Calculated properties

DFT-r2SCAN gives the (100) surface of CsSbF4 [C2] (15.1 Å film) an electron affinity of 2.19 eV.
HSE06+D3 gives a sheet of CdI₂ [P-3m1] (3 layers thick) an electron affinity of 3.65 eV.
r2SCAN+D3(BJ) gives the (100) surface of Ag2SnTe3 [Cmc21] (20.2 Å film) an electron affinity of 4.35 eV.
DFT-HSE06 predicts that a (1 1 0)-oriented AlNbO₄ surface [I4₁md] (9.1 Å thin film) has an electron affinity of 4.64 eV.
DFT-r2SCAN predicts that a (1 1 0)-oriented Ba₂Hf₃O₈ surface [C2/m] (11.4 Å thin film) has an electron affinity of 1.08 eV.
DFT-HSE06 gives a (0 1 0)-oriented Cd₄HgS₄Se surface [Imm2] (8.3 Å thin film) an electron affinity of 4.15 eV.
DFT-r2SCAN gives a (0 1 0)-oriented ScO₂ surface [C2/m] (6.7 Å thin film) an electron affinity of 1.60 eV.
Experimentally, ZnTe (F-43m) has an electron affinity of 3.5 eV (300 K). r2SCAN+SOC gives a (1 0 0)-oriented ZnTe surface [P4₂/mnm] (7.4 Å thin film) an electron affinity of 4.19 eV.
DFT (LDA) predicts that a sheet of In₂Sb₂Se₃Te₃ [C2/m] (2 layers thick) has an electron affinity of 4.97 eV.
In the lab, SnO (P4/nmm) shows an electron affinity of 3.8 eV (printed film about 4 nm thick, UPS). r2SCAN+rVV10 gives a sheet of alpha-SnO [P4/nmm] (2 layers thick) an electron affinity of 3.53 eV.
HISS+SOC predicts that a sheet of WMoS₃Se [Pmc2₁] (3 layers thick) (remark: doubtful) has an electron affinity of 5.01 eV.
HISS predicts that a neutral Br-on-Cl antisite (Br_{Cl}) in a sheet of ZrBrCl (supercell size: 36 atoms) has an electron affinity of 3.73 eV.
MS-PBEl gives a (11-20)-oriented CaHgBr₂ surface [R-3m] (18.7 Å thin film) (remark: doubtful: the cells may differ in a second way, such as a distortion that only some of them made, so their differences needn't come from the stated change) an electron affinity of 2.31 eV.
r2SCAN+D3(BJ)-ATM predicts that the (110) surface of Fr2RbLuF6 [Fm-3m] (6.8 Å film) has an electron affinity of 1.18 eV.
AM05 predicts that a (0 0 1)-oriented Ca₂PN₃ surface [Cmce] (16.8 Å thin film) has an electron affinity of 1.16 eV.
DFT-PBEsol predicts that the (0001) surface of MgCoO3 [R-3] (9.0 Å film) has an electron affinity of 6.77 eV.
HSEsol predicts that a sheet of C₃NH₅Br has an electron affinity of 2.57 eV.
r2SCAN+rVV10 predicts that a sheet of BSe [R-3m] (layer count 1) has an electron affinity of 2.67 eV.
DFT-r2SCAN predicts that a (1 0 0)-oriented α-cristobalite GeO₂ surface [P4₁2₁2] (7.5 Å thin film) has an electron affinity of 4.39 eV.
DFT (LDA) predicts that a sheet of AlTe [C2/m] (2 layers thick) has an electron affinity of 3.53 eV.
DFT-HSE06 predicts that the (010) surface of Ag2SnSe3 [Imm2] (6.3 Å film) has an electron affinity of 4.76 eV.
DFT-PBEsol predicts that a (1 1 0)-oriented full-Heusler Sr₂AuBi surface (5.6 Å thin film) has an electron affinity of 2.94 eV.
DFT-HSE06 gives a (11-20)-oriented MgCdZn₂Te₄ surface [P3m1] (6.6 Å thin film) an electron affinity of 3.10 eV.
DFT-HSE06 predicts that a (1 0 0)-oriented Zn₅S₂Te₃ surface [I-4m2] (6.2 Å thin film) (remark: doubtful: the cells may differ in a second way, such as a distortion that only some of them made, so their differences needn't come from the stated change) has an electron affinity of 3.35 eV.
HSE06+D3 gives a sheet of SbS₂ [C2/m] (4 layers thick) an electron affinity of 3.42 eV.
r2SCAN+D3(BJ) gives a sheet of ReSTe [P-1] (1 layer) an electron affinity of 4.12 eV.
r2SCAN+D3(BJ) gives a sheet of Bi₂Sb₄S₄Te₅ [Cm] (layer count 1) an electron affinity of 4.55 eV.
DFT-PBEsol gives a (0 0 1)-oriented TlO₄Br surface [Pnma] (7.6 Å thin film) an electron affinity of 4.59 eV.
TASK predicts that a (1 0 0)-oriented Si₇C surface [I-42m] (5.2 Å thin film) has an electron affinity of 4.10 eV.
Experimentally, SiC (4H, P63mc) has an electron affinity of 3.2 eV. rVV10 gives a sheet of SiC [R3m] (layer count 1) an electron affinity of 2.54 eV.
DFT (LDA) predicts that the (010) surface of Hg2Zn3Te5 [Cm] (4.4 Å film) has an electron affinity of 3.52 eV.
DFT-HSE06 predicts that a (1 0 0)-oriented LaOBr surface [P4/nmm] (12.3 Å thin film) has an electron affinity of 1.42 eV.